Within PBEsol on HSE06 bands with spin–orbit coupling, SnSi5 (I-4m2, No. 119) (uniaxial [001] strain of +1.5%) is found to have an average hole mobility perpendicular to the stress at 300 K of 4636 cm² V⁻¹ s⁻¹.